DFT results

Formula	Space group	Case	Theory	Remark	Result
GaAlN2	P3m1	(11-20) surface, 6.3 Å film	PBE+D3	-	ionization potential 5.83 eV
W2SSeTe2	P3m1	neutral W vacancy (next to 3 S and 3 Te), 24-atom cell	r²SCAN+rVV10	-	computed gap between filled and empty levels 0.000 eV
trigonal In₂Ga₂STe₃	#156	-	HSE06	-	computed widest gap near the Fermi level 0.980 eV; computed gap between filled and empty levels 0.980 eV
tetragonal Hf₂Ge (hafnium germanide)	#140	-	PBE	-	density of states within about 0.4 eV of the Fermi level 0.428 states/eV per atom
rhombohedral ZrNb₃C₄ (zirconium niobium carbide)	#166	tungsten substituting for zirconium (W(Zr)), substituted fraction x = 1/4	PET-OMAD-S (machine-learned potential)	-	substitution energy 2.35 eV
hexagonal boron nitride	#187	-	rev-vdW-DF2	doubtful	hole mass (harmonic mean over directions) 0.938 m_e
tetragonal intermetallic Ru₂GaAl	#123	(110) surface plane, 6.3 Å thick	PBE	-	computed band gap 0.00 eV
wurtzite aluminum phosphide	-	(101̄0) surface plane, 16.7 Å thick	r²SCAN+D4	-	electron affinity 3.75 eV
scandium nitride	-	(001)-cut slab, film thickness ~14 Å	r²SCAN	-	computed band gap 0.35 eV
platinum ditelluride	-	two-dimensional (2D) nanosheet	PBE	-	ionization potential 4.77 eV
trigonal ScAl₃N₄ (scandium aluminum nitride)	#156	(112̄0) surface plane, 8.0 Å thick	r²SCAN+rVV10	-	ionization potential 5.13 eV
cubic cesium zirconium iodide	-	(111) surface plane, 20.0 Å thick	HSE06@PBE	-	computed band gap 3.09 eV
orthorhombic GaAl₅As₆ (gallium aluminum arsenide)	#25	-	PBE	-	computed widest gap near the Fermi level 1.416 eV; computed gap between filled and empty levels 1.416 eV
titanium disulfide	-	antimony substituting for titanium (Sb(Ti)) in a sheet, substituted fraction x = 1/12	LDA	-	work function 6.00 eV
trigonal TaMoS₂Se₂	#156	arsenic substituting for sulfur (As(S)) (next to 3 Mo), -1.5% (0001) epitaxial strain, dopant fraction 1/8	PBE	doubtful: it includes the strain energy of another functional's geometry	substitution energy 1.89 eV
orthorhombic Ga₃PAs₂	#31	(100) surface plane, 5.9 Å thick	WC	-	electron affinity 4.93 eV
hexagonal NbMoS₄ (niobium molybdenum sulfide)	#187	tungsten substituting for niobium (W(Nb)), +3% (0001) epitaxial strain, dopant fraction 1/4	PBE+D3(BJ)	-	lattice constant a 3.323 Å; lattice constant c 11.86 Å; mean distance from the doped site to its 6 nearest neighbours 2.431 Å; change in volume per atom -0.221 %
triclinic Gd₄Lu₃ScO₁₂ (gadolinium lutetium scandium oxide)	#2	-	PBE	-	volume 13.7 Å³ per atom
orthorhombic Sc₃BiO₄Se₂	#38	-	MACE-MPA-0 (machine-learned potential)	-	highest zone-centre vibration of the computed cell 613.1 cm⁻¹
EuMnO2	R-3m	(11-20) surface, 3.4 Å film	PBE	not the ground state	largest spin moment on one atom 6.547 μB
β-TaNO	-	(001) surface plane, 7.7 Å thick	PBE	-	mean distance to the nearest neighbour 1.953 Å; distance between the film's outermost nuclei 7.342 Å; shortest distance between two atoms 1.913 Å
rhombohedral Na₂TaNbO₆ (sodium tantalum niobium oxide)	#148	(112̄0) surface plane, 11.1 Å thick	WC	doubtful: it includes the strain energy of another functional's geometry	surface energy 1.10 J/m²
orthorhombic Pt₄GeSi	#65	indium substituting for germanium (In(Ge)), substituted fraction x = 1/4	r²SCAN	-	lattice constant a 5.660 Å; lattice constant b 6.070 Å; lattice constant c 5.715 Å; mean distance from the doped site to its 8 nearest neighbours 2.651 Å; change in volume per atom 2.067 %
IrPtSi2	Pmn21	(100) surface, 7.1 Å film	PET-MAD-S 1.6 (machine-learned potential)	-	surface energy 1.92 J/m²